Computed values

compound; functional; remark; reaction energy (each species adsorbed separately) [eV]
RuOF4* + H* → RuOF3* + HF* step on the (0001) surface of Ru; optB88-vdW//rev-vdW-DF2; this method puts whole depositions too far uphill; 0.35
surface reaction MoO2I2_ads → MoOI2_ads + O_ads on single-crystal Mo(110); optB88-vdW//rev-vdW-DF2; this method puts whole depositions too far uphill; -0.32